Computed values

cubic Lu2Mn2O7 (lutetium manganese oxide) in Fd-3m by r2SCAN+U -> formation energy from the elements -2.89 eV per atom
monoclinic V4O9 (vanadium oxide) in C2/c by r2SCAN+U -> formation energy from the elements -2.34 eV per atom
triclinic Na4PoO5 in P-1 by r2SCAN -> formation energy from the elements -1.50 eV per atom
Be4P2S in I-4m2 by r2SCAN+rVV10 -> formation energy from the elements -0.58 eV per atom
monoclinic MgSb2 (magnesium antimonide) in P21/c by r2SCAN+rVV10 -> formation energy from the elements -0.15 eV per atom
monoclinic Au2NiGeO4 in P2/m by r2SCAN+U -> formation energy from the elements -1.08 eV per atom
Cs3BiTe3 in C2/c by r2SCAN+rVV10 -> formation energy from the elements -0.96 eV per atom
orthorhombic Ta2HfON4 in Cmcm by r2SCAN -> formation energy from the elements -1.81 eV per atom
hexagonal V4P3N in P63/mmc by r2SCAN -> formation energy from the elements -0.95 eV per atom
tetragonal intermetallic BaBi2 in I4/mmm by r2SCAN+rVV10 -> formation energy from the elements -0.69 eV per atom
FeBe2Al4 in Cmmm by r2SCAN -> formation energy from the elements -0.09 eV per atom
spinel magnesium orthogermanate by HSE06 -> formation energy from the elements -2.42 eV per atom